Q: What does r2SCAN+rVV10 give for Cs3Sr2USe6 [C2/m] (at 600 K)?
A: The median phonon mean free path for heat conduction is 11 nm, the median phonon group velocity (heat-carrying modes) is 1.6 km/s and the τ_median of heat-conducting phonons is 6.2 ps.

Task: estimate the DFT (r2SCAN) result for high-pressure clinoenstatite (MgSiO3) [C2/c] (at 300 K).
Answer: median phonon mean free path for heat conduction 35 nm, median phonon group velocity (heat-carrying modes) 4.9 km/s and τ_median of heat-conducting phonons 6.8 ps

Q: What does DFT (r2SCAN) give for Sc2TiO5 [Cmcm, #63] (T = 300 K)?
A: The median phonon mean free path for heat conduction is 40 nm, the median phonon group velocity (heat-carrying modes) is 4.2 km/s and the τ_median of heat-conducting phonons is 7.2 ps.

Task: estimate the DFT (r2SCAN) result for BaCa2MgSi2O8 [P-3, #147] (T = 600 K).
Answer: median phonon mean free path for heat conduction 2.7 nm, median phonon group velocity (heat-carrying modes) 2.7 km/s and τ_median of heat-conducting phonons 1.3 ps

Q: What does DFT (r2SCAN) give for Ti3B4 [Immm, #71] (T = 300 K)?
A: The median phonon mean free path for heat conduction is 400 nm, the median phonon group velocity (heat-carrying modes) is 6.5 km/s and the τ_median of heat-conducting phonons is 60 ps.

Task: estimate the r2SCAN+U result for Co3V2O8 [Cmc21, #36] (T = 600 K).
Answer: median phonon mean free path for heat conduction 21 nm, median phonon group velocity (heat-carrying modes) 3.3 km/s and τ_median of heat-conducting phonons 5.5 ps

Task: estimate the r2SCAN+U result for Mg14CoMnO16 [P4/mmm, #123] (T = 300 K).
Answer: median phonon mean free path for heat conduction 160 nm, median phonon group velocity (heat-carrying modes) 5.8 km/s and τ_median of heat-conducting phonons 27 ps

Q: What does r2SCAN+rVV10 give for In2GaAs3 [I-4m2] (at 600 K)?
A: The median phonon mean free path for heat conduction is 110 nm, the median phonon group velocity (heat-carrying modes) is 2.2 km/s and the τ_median of heat-conducting phonons is 48 ps.